First-principles data

PBEsol gives CdMn4S5 in R-3m (-0.75% biaxial strain in the (0001) plane) a magnetic moment of 1.68 μB per atom.
BLYP gives ordered NiGe0.125Si0.875 in Cm ((001) biaxial strain, ε = +0.8%) a near-Fermi-level density of states (DOS, window half-width ≈ 0.4 eV) of 0.299 states/eV per atom.
PBEsol gives ZrNb2N3 in Immm ((001) biaxial strain, ε = -1%) a V/N of 10.8 A^3/atom.
r²SCAN+rVV10 gives a nanosheet of TaMoS4 a near-Fermi-level density of states (DOS, window half-width ≈ 0.2 eV) of 0.403 states/eV per atom.
PBEsol gives Sr2ZrTaO6 in P4/mmm a crystal density of 6.653 g/cc, an avg. NN distance r_NN of 2.192 Å, an a-axis length of 4.077 Å, a length of lattice vector c of 8.159 Å and an average Ta-site bond length (6 nearest neighbors) of 2.022 Å.
LDA predicts that ordered Sn0.5Ge0.5Te in Fd-3m has a V/N of 27.9 A^3/atom.
PBE predicts that HoCoCd2Ga3 in P-4m2 (-3% biaxial strain in the (001) plane) has a near-Fermi-level density of states (DOS, window half-width ≈ 0.2 eV) of 0.902 states/eV per atom, an electron spin polarization in an energy window around E_F of -40.83 %, a largest local magnetic moment (spin contribution) of 3.625 μB, a strain-induced change in total energy of 26.74 meV/atom and an average in-plane normal stress (+ tensile, − compressive) of -3.896 GPa.
PBEsol predicts that PbGeTi2O6 in P4/mmm (pressure: 10 GPa) has an a-axis length of 3.823 Å, a length of lattice vector c of 7.633 Å, a crystal density of 7.020 g/cc, an avg. NN distance r_NN of 2.056 Å, a smallest first-neighbour distance of lead of 2.703 Å and a maximum first-shell Pb–neighbour separation r_max of 2.750 Å.
PBEsol predicts that GaSbP2 in P-4m2 has a crystal density of 4.341 g/cc, an avg. NN distance r_NN of 2.445 Å, an a-axis length of 3.895 Å, a length of lattice vector c of 6.392 Å and an average Sb-site bond length (4 nearest neighbors) of 2.691 Å.
PBEsol gives SrMgHfTiO6 in Pmm2 (remark: doubtful) a directionally averaged hole effective mass (harmonic mean) of 1.681 mₑ.
PBE gives Fe2CoPd2Ni in Amm2 an a-axis length of 3.754 Å, a lattice parameter b of 3.698 Å, a length of lattice vector c of 11.11 Å, a crystal density of 9.518 g/cc, an avg. NN distance r_NN of 2.577 Å and a smallest first-neighbour distance of iron of 2.547 Å.
GW (G0W0@PBEsol) gives ordered In0.5Al0.5Sb in R3m (pressure: 8 GPa) a computed band-gap energy of 1.19 eV.